First-principles data

| Crystal | Space group | Case | Functional | Remark | Result |
|---|---|---|---|---|---|
| TiNbNi (010) surface | Ima2 | 12.1 Å thick layer | r²SCAN | - | surface energy σ 2.43 J/m2 |
| Y8ZnAl2 | P-1 | Sr_Y (next to 2 Al, 10 Y and 1 Zn), 1/24 substitution | PBEsol | - | substitutional energy 0.64 eV |
| LiSrAs (010) surface | Pnma | 11.2 Å thick layer | sX-LDA | - | computed E_gap 1.21 eV |
| WMo2Ge6 (010) surface | Immm | 8.2 Å thick layer | optB88-vdW | - | workfunction 4.56 eV |
| Nb2CSe2 | P-3m1 | Nb_i×, periodic cell with 35 atoms | LDA | - | D(E) averaged from about 0.4 eV below to about 0.4 eV above E_F 0.438 states/eV per atom |
| InAlP2 | Pmm2 | V_P× (site 5 of 6), periodic cell with 24 atoms | r²SCAN | - | mean outward displacement of first-shell atoms from the defect site -0.148 angstrom; maximum host-atom displacement 0.503 angstrom |
| ScSb3Se3Te3 | Cm | Pb_Sb (site 2 of 3), 1/9 substitution | r2SCAN+D3(BJ) | doubtful: the moment doesn't fit the electron count, so bands are partly filled on this k-mesh | net μ_spin per cell 0.570 μ_B; maximum site-projected spin moment 0.062 μ_B |
| CsNa2CuS2 | I4mm | - | r²SCAN | - | lattice constant a 4.953 angstrom; c-axis lattice parameter 13.54 angstrom |
| Co2Ni2GeSi3 | Pm | Fe_Co (10-fold site), 1/8 substitution | r²SCAN | - | D(E) averaged from about 0.4 eV below to about 0.4 eV above E_F 0.314 states/eV per atom; spin polarisation near the Fermi level -6.23 %; net μ_spin per cell 1.764 μ_B; maximum site-projected spin moment 1.180 μ_B |
| MgSc4ZnO8 | R3m | V_O× (next to 3 Sc and 1 Zn), 28-atom host supercell, chemical potentials taken from the elemental phases | PBEsol | - | formation energy 5.86 eV |
| Ca2CdI6 | P-31m | nanosheet, 1-layer | rVV10 | doubtful | average electron effective mass 0.89 mₑ |
| Cd7ZnS8 | Amm2 | In_Cd (site 2 of 5), 1/14 substitution | r²SCAN | - | lattice constant a 4.119 angstrom; b lattice parameter 8.261 angstrom; c-axis lattice parameter 23.37 angstrom; average distance from the dopant site to its 4 nearest neighbors 2.555 angstrom; relative change in volume per atom 1.113 % |